{"formula": "ZrTiTe2", "sg": "P-6m2", "case": "element: Te", "xc": "PBEsol, harmonic", "root-mean-square displacement of Te along one axis at 298 K by PBEsol [Å]": 0.068}